Calculated properties

Within rSCAN, ZrCu6Al [P4/mmm] is found to have a near-Fermi-level density of states (DOS, window half-width ≈ 0.2 eV) of 0.523 states/eV per atom.

Ti₂In [P6₃/mmc] was studied in DFT-LDA, where its near-Fermi-level density of states (DOS, window half-width ≈ 0.2 eV) equals 1.284 states/eV per atom.

ordered Sn₂.₅Si₁.₅C [R3m] was studied in r2SCAN meta-GGA, where its near-Fermi-level density of states (DOS, window half-width ≈ 0.2 eV) equals 0.461 states/eV per atom.

Ti₃Pd₅ [P4/mmm] (-1.6% (110) biaxial strain) was studied in r2SCAN meta-GGA, where its near-Fermi-level density of states (DOS, window half-width ≈ 0.2 eV) equals 0.585 states/eV per atom, its E_strained − E_unstrained equals 8.346 meV per atom and its average in-plane stress (σ_xx + σ_yy)/2 (tensile > 0) equals -5.758 GPa.

HfAuZn₂ [F4̄3m] was studied in HSE12, where its near-Fermi-level density of states (DOS, window half-width ≈ 0.2 eV) equals 0.272 states/eV per atom and its ⟨v_F⟩ equals 8.734 10⁵ m/s.

RhCu2In [P4/mmm] was studied in DFT-LDA, where its near-Fermi-level density of states (DOS, window half-width ≈ 0.2 eV) equals 0.240 states/eV per atom and its ⟨v_F⟩ equals 6.719 10⁵ m/s.

BaMgRh₂N₂ [P4/mmm] was studied in HSE06 hybrid DFT, where its near-Fermi-level density of states (DOS, window half-width ≈ 0.2 eV) equals 0.268 states/eV per atom, its G_H equals 36.28 GPa, its E_Hill equals 96.85 GPa, its C11 equals 117.9 GPa, its C12 equals 35.93 GPa and its C13 equals 37.75 GPa.

ScNi₂Si₂ [I4/mmm] was studied in r2SCAN meta-GGA, where its near-Fermi-level density of states (DOS, window half-width ≈ 0.2 eV) equals 0.663 states/eV per atom.

ScZr₂MgN [P4/mmm] was studied in r2SCAN meta-GGA, where its near-Fermi-level density of states (DOS, window half-width ≈ 0.2 eV) equals 0.444 states/eV per atom.

Within DFT-LDA, β-W-type Nb₃In (6 GPa) is found to have a near-Fermi-level density of states (DOS, window half-width ≈ 0.2 eV) of 1.464 states/eV per atom.

Within r2SCAN meta-GGA, NbO-type WN (+2% (001) biaxial strain) is found to have a near-Fermi-level density of states (DOS, window half-width ≈ 0.2 eV) of 0.272 states/eV per atom, an isotropically averaged Drude plasma energy of 5.346 eV, an unscreened plasma energy in the basal plane of 5.373 eV, a ħω_p,c of 5.293 eV, a ρ_0λ averaged over transport directions of 12.08 10⁻¹⁶ Ω m² and a ρ_0λ within the basal plane of 12.05 10⁻¹⁶ Ω m².

Within TM, Ba₂ScZrO₆ [Fm3̄m] is found to have a near-Fermi-level density of states (DOS, window half-width ≈ 0.2 eV) of 0.702 states/eV per atom.

Within r2SCAN meta-GGA, Cr₃Ge [Pm3̄n] is found to have a near-Fermi-level density of states (DOS, window half-width ≈ 0.2 eV) of 0.737 states/eV per atom.

Within DFT (PBEsol), Ti₂Cu₃ [C2/m] is found to have a near-Fermi-level density of states (DOS, window half-width ≈ 0.2 eV) of 0.752 states/eV per atom, a G_H of 48.89 GPa, an E_Hill of 132.0 GPa, a ν (Hill average) of 0.350, a longitudinal wave speed c_L in a polycrystal of 5.460 km s⁻¹ and a polycrystalline transverse sound velocity of 2.624 km s⁻¹.

Within WC, In₃N₂As [I4̄m2] is found to have a near-Fermi-level density of states (DOS, window half-width ≈ 0.2 eV) of 0.179 states/eV per atom.

Within r2SCAN meta-GGA, WAl₂Cu [P4/mmm] is found to have a near-Fermi-level density of states (DOS, window half-width ≈ 0.2 eV) of 0.452 states/eV per atom, a ⟨v_F⟩ of 6.319 10⁵ m/s, an isotropically averaged Drude plasma energy of 6.759 eV, an unscreened plasma energy in the basal plane of 6.782 eV, a ħω_p,c of 6.714 eV and a ρ_0λ averaged over transport directions of 8.448 10⁻¹⁶ Ω m².

Within DFT (PBEsol), HfAuCd₂ [F4̄3m] is found to have a near-Fermi-level density of states (DOS, window half-width ≈ 0.2 eV) of 0.380 states/eV per atom and a ⟨v_F⟩ of 6.433 10⁵ m/s.

YNi₃Al₂ [Cmmm] (in the unit cell of YNi₃Ga₂) was studied in DFT-LDA, where its near-Fermi-level density of states (DOS, window half-width ≈ 0.2 eV) equals 0.760 states/eV per atom.

Within SG4, Ni₃InSn₂ [P6/mmm] (+1.5% (0001) biaxial strain) is found to have a near-Fermi-level density of states (DOS, window half-width ≈ 0.2 eV) of 0.367 states/eV per atom, an E_strained − E_unstrained of 5.828 meV per atom and an average in-plane stress (σ_xx + σ_yy)/2 (tensile > 0) of 3.630 GPa.

HfGe₃Zr₄N₂ [Fmmm] was studied in DFT (PBEsol), where its near-Fermi-level density of states (DOS, window half-width ≈ 0.2 eV) equals 0.654 states/eV per atom, its G_H equals 47.85 GPa, its E_Hill equals 126.4 GPa, its ν (Hill average) equals 0.321, its longitudinal wave speed c_L in a polycrystal equals 4.865 km s⁻¹ and its polycrystalline transverse sound velocity equals 2.497 km s⁻¹.

Within DFT (PBEsol), Mn4Co3Ni [P4/mmm] is found to have a near-Fermi-level density of states (DOS, window half-width ≈ 0.2 eV) of 0.866 states/eV per atom, a spin polarization around the Fermi energy of 59.97 %, a G_H of 103.8 GPa, an E_Hill of 266.3 GPa, a C11 of 304.4 GPa and a C12 of 166.4 GPa.

Within vdW-DF-cx, Ti3IrRhIn3 [P-6] (remark: doubtful: the average over energy may be far from the value at the Fermi level itself, and can even change the other way) is found to have a near-Fermi-level density of states (DOS, window half-width ≈ 0.2 eV) of 0.503 states/eV per atom.

W₂B [I4/mcm] (+0.75% (110) biaxial strain) was studied in MS2, where its near-Fermi-level density of states (DOS, window half-width ≈ 0.2 eV) equals 0.566 states/eV per atom.

Within r2SCAN meta-GGA, Cr₅Al₄Si [P4/mmm] is found to have a near-Fermi-level density of states (DOS, window half-width ≈ 0.2 eV) of 0.384 states/eV per atom, a spin polarization around the Fermi energy of -63.09 %, a G_H of 65.04 GPa, an E_Hill of 168.9 GPa, a C11 of 197.3 GPa and a C12 of 116.6 GPa.